Computed values

orthorhombic Rb3Rh2O4 (Cmcm, No. 63) | r²SCAN | net moment 0.00 μB/atom
rhombohedral Ce3Rh2 (R-3, No. 148) | r²SCAN | net moment 0.00 μB/atom
rhombohedral Li2PaNpO6 (R-3, No. 148) | r²SCAN | net moment 0.20 μB/atom
LiAg2US4 (P2/m) | r²SCAN | net moment 0.00 μB/atom